First-principles data

A neutral Al-on-As antisite defect (AlAs) (site 3 of 4) in monoclinic In<sub>6</sub>AlP<sub>3</sub>As<sub>4</sub> (Cm) (supercell size: 42 atoms) was studied in HSE12s, where its average DOS within approximately ±0.4 eV of the Fermi level equals 0.343 states/eV per atom.